First-principles data

1. gas-phase abstraction reaction of GeCl2 with CH3 to give GeCl and CH3Cl: ωB97M-V on a saddle from the learned potential OrbMol-v2 (remark: not checked against measurements; DFT didn't confirm this saddle) doublet transition-state energy without ZPE, relative to the free reactants 82.5 kJ/mol
2. free pair of neutral vanadium and chromium atoms, lowest-energy state found, ratio of the interatomic potential to the unscreened nuclear repulsion: scalar-relativistic r²SCAN (remark: not checked against measurements; r2SCAN's free V atom has a configuration that isn't the lowest in CCSD(T)) screening function χ at an internuclear separation of 0.8 Å 0.0152, screening function χ at an internuclear separation of 0.9 Å 0.00964, screening function χ at an internuclear separation of 1 Å 0.00602, screening function χ at an internuclear separation of 1.1 Å 0.00356, screening function χ at an internuclear separation of 1.2 Å 0.00190, screening function χ at an internuclear separation of 1.3 Å 0.000863